[r2SCAN+rVV10] K5Cl4F in I4/mmm, tetragonal: formation energy = -2.38 eV/atom